DFT results

compound & case & functional & remark & result \\
\hline
Y-doped tetragonal (P42/nmc) ZrO$_{2}$ with Y on 12.5% of cation sites and compensating vacancies on 3.12% of O sites & fully relaxed, single Zr$_{28}$Y$_{4}$O$_{62}$ SQS & PBEsol & - & pseudocubic lattice parameter, shortest axis 5.110 Å; intermediate edge length of the pseudocubic cell 5.112 Å; pseudocubic long-axis length 5.138 Å \\
gaseous CClI3 & name: chlorotriiodomethane & binary-encounter-Bethe (BEB) theory on Hartree-Fock orbitals with an ωB97M-V threshold & not checked against measurements & total electron impact ionisation cross-section at 10 eV 0.192 Å²; total electron impact ionisation cross-section at 12 eV 1.86 Å²; total electron impact ionisation cross-section at 15 eV 5.27 Å²; total electron impact ionisation cross-section at 20 eV 10.2 Å²; total electron impact ionisation cross-section at 30 eV 16.0 Å²; total electron impact ionisation cross-section at 50 eV 19.6 Å² \\
the gas-phase reaction GaCl2(NMe2) → GaCl(NMe2) + Cl & - & a collision-limit estimate on r2SCAN-D4//PBE0-D3(BJ) & not checked against measurements & log10 of an upper bound on the high-pressure rate constant in s⁻¹ at 200 °C -28.8; log10 of an upper bound on the high-pressure rate constant in s⁻¹ at 300 °C -20.7; log10 of an upper bound on the high-pressure rate constant in s⁻¹ at 400 °C -15.1 \\
α-cristobalite SiO2(101) with 4.9 single silanols per nm² & band of the O-H stretch of OH bonded to Hf (one mode per cell) at the reacting site after the step O-HfCl3* + H2O → O-HfCl2(OH)* + HCl (earlier: HfCl4 binds at O-H and loses Cl as HCl), 1.6 nm² cell & r2SCAN+rVV10 & the product may have lower forms & average interatomic distance in the bonds that stretch 0.963 Å; bond-projected interatomic force constant in Cartesian coordinates 49.5 eV/Å² \\
bare Mo(110) surface & reaction MoOCl4 → MoCl4* + O*, cell footprint 1.12 nm² & rev-vdW-DF2//r2SCAN+rVV10 & not checked against measurements & reaction energy to the adsorbed products relative to the separated reactants (annealed surface) -7.28 eV \\
bare Ru(0001) surface relative to amorphous TiO$_{2}$ with 4.1 OH nm⁻² & initial uptake of (benzene)(1,3-cyclohexadiene)ruthenium with no inhibitor, precursor pressure at the surface 10 Pa & transition-state theory on r2SCAN+rVV10 (no better than guessing on published processes) & this method missed its lab check on sticking probabilities; first steps on ideal surfaces, not a film's selectivity; one patch of a glass that a learned potential made; the limits are for a further step that takes 1 s or no time; this approach missed its lab check on selectivity; uptake on Ru(0001) may be too high; uptake on TiO2 may be too low & lower bound on log10 of the ratio of uptake rates, Ru(0001) to TiO$_{2}$, at 150 °C 0.0; lower bound on log10 of the ratio of uptake rates, Ru(0001) to TiO$_{2}$, at 250 °C 0.5; lower bound on log10 of the ratio of uptake rates, Ru(0001) to TiO$_{2}$, at 350 °C 1.3; upper limit of the common logarithm of the uptake rate on Ru(0001) divided by that on TiO$_{2}$, 150 °C 3.8; upper limit of the common logarithm of the uptake rate on Ru(0001) divided by that on TiO$_{2}$, 250 °C 6.8; upper limit of the common logarithm of the uptake rate on Ru(0001) divided by that on TiO$_{2}$, 350 °C 8.9 \\
bare W(110) surface & bis(ethylbenzene)molybdenum adsorbed on a full inhibitor layer of aniline (bound by aniline → C6H6N* + ½ H2; 2.0 per nm²), less one molecule per cell,, cell footprint 1.48 nm² & transition-state theory on optB88-vdW//r2SCAN+rVV10 & not checked against measurements; a structure isn't fully relaxed; with estimated vibrations & Arrhenius activation energy of molecular desorption at 250 °C 3.30 eV; log10 of the molecular desorption rate constant in s⁻¹ at 150 °C -19.5; log10 of the molecular desorption rate constant in s⁻¹ at 250 °C -11.9; log10 of the molecular desorption rate constant in s⁻¹ at 350 °C -6.8 \\
a-Ga-Zn-O (cation ratio Ga:Zn = 2:1) & O atom (neighbours Ga at 1.91 Å (which has 4 O), Ga at 1.94 Å (4 O), Ga at 1.96 Å (4 O); 2.22 Å from the defect) at an O vacancy (charge +1; the missing O was bonded to 3 Ga; nearest metals Ga at 1.6 Å, Ga at 1.8 Å, Ga at 1.9 Å, Ga at 3.3 Å and Zn at 3.5 Å) & LAK on r2SCAN geometries & not checked against measurements; a learned potential made the glass; it may ionize in a larger cell; this form is never the stable one in HSE06 & ¹⁷O isotropic hyperfine coupling constant -120 MHz; ¹⁷O hyperfine principal value (smallest in magnitude) -111 MHz; principal value of A(¹⁷O) with the second-largest magnitude -112 MHz; largest-magnitude principal component of the oxygen-17 hyperfine interaction -138 MHz \\
HNMe2 adsorbed on bare monoclinic HfO2(-111) & undissociated, 0.76 molecules/nm² & r2SCAN+rVV10 & - & adsorption energy E$_{ads}$ (negative = exothermic) -1.68 eV \\
amorphous InGaZnO$_{4}$ quenched at 270 K/ps & In atom (bonded to 5 O; to 6 O without the defect; 2.19 Å from the defect) at an O vacancy (charge +2; the missing O was bonded to 3 In and 1 Ga; nearest metals In at 2.2 Å, In at 2.3 Å, Ga at 2.3 Å, In at 2.7 Å and In at 3.4 Å) & HSE06 on r2SCAN geometries & such values missed their lab check, which had only other elements; a learned potential made the glass; the structure isn't a minimum in HSE06 & ¹¹⁵In quadrupolar coupling constant C_Q -104 MHz \\
gaseous SiMeCl & name: chloro(methyl)silicon & ωB97X-D3(BJ) & - & ZPVE 1.013 eV; ω$_{min}$ (harmonic) 96 cm-1; highest harmonic frequency 3143 cm-1 \\
boron at a Σ7 (321)[$\bar{1}$11] symmetrical tilt grain boundary in face-centered cubic iridium & interstitially segregated, 3.62 solute atoms per square nanometre & r2SCAN + Landauer transport & this method missed its lab check on pure metals' clean boundaries; may not be converged & RA_doped − RA_clean -0.124 fΩ m²; RA product 0.631 fΩ m²; R̄ 55.9 %; area-normalised Landauer conductance, G/A 0.8847 ×10¹⁵ S/m² \\